Computed values

| Formula | Space group | Case | Method | Remark | Result |
|---|---|---|---|---|---|
| Al substituting for Hf at the 180° domain wall on (110) in ferroelectric orthorhombic (Pca2_1) HfO2 | - | with the tetragonal pattern reversed and the polar layers in register, charge -1, defect at (0, 0, 0) of the non-polar parent's cell, one defect per 73 Å² of wall, wall moving with oxygen crossing the cation plane | PBEsol on r2SCAN+rVV10 geometries | not checked against measurements; depends on the cell's width; a lower path may be missing; uncorrected for its images' field, which can attract the wall | barrier to the wall stepping through the defect in the more favourable direction 0.260 eV; barrier to the wall stepping through the defect in the less favourable direction 0.403 eV; overall migration barrier of the domain wall past the defect in the easier direction 0.403 eV; ΔE_barrier for the DW to pass the defect, overall, harder direction 0.447 eV |
| acetylacetonate ligand transfer to the Al/Ir-terminated IrAl(110) surface (Al(C2H5)2(acac)* → Al(C2H5)2* + acac*) | - | acac: acetylacetonate | harmonic transition-state theory on optB88-vdW//rev-vdW-DF2 | the same calculation in rev-vdW-DF2 missed its lab check on barriers; a bond is so stretched that an adsorbate may be little more than its pieces; the barrier may be far too high, as the path may not begin at the reactant's lowest pose | decadic logarithm of the forward rate coefficient in s⁻¹ at 200 °C 6.6; decadic logarithm of the forward rate coefficient in s⁻¹ at 300 °C 8.1; decadic logarithm of the forward rate coefficient in s⁻¹ at 400 °C 9.1 |
| the reaction CH3C(C)CC(CH3)CHO* + O* → CH3C(C)CC(CH3)CO* + OH* on Ru(10-11) | - | - | rev-vdW-DF2 | this method missed its lab check; a lower path, on which other bonds change too, may exist | activation energy relative to the separately adsorbed reactants 1.46 eV |
| CaPd5 | P6/mmm | - | r2SCAN meta-GGA | not checked against measurements | percentage Ca s character of the projected density of states at the Fermi level 1 %; Ca d contribution to the projected density of states at the Fermi level 1 %; percentage Pd s character of the projected density of states at the Fermi level 9 %; Pd-p fraction of the projected DOS at the Fermi energy 2 %; Pd d contribution to the projected density of states at the Fermi level 87 % |